ordered Ga1.5Al0.5O3 (space group R-3) | r2SCAN meta-GGA | ΔHf -2.34 eV/atom
GeSiW (space group P-62m) | optB88-vdW | ΔHf 0.42 eV/atom